First-principles data

Compound, Space group, Case, Method, Result
Sr2VNbO6, C2/m, spins alternating (001) planes, r²SCAN, density of states within about 0.4 eV of the Fermi level 0.254 states/eV per atom; largest spin moment on one atom 1.521 μB
samarium nickel ruthenium germanide SmNiRuGe₂, I4̄m2, -, r²SCAN, density of states within about 0.2 eV of the Fermi level 1.215 states/eV per atom; spin polarisation near the Fermi level 65.97 %; largest spin moment on one atom 5.545 μB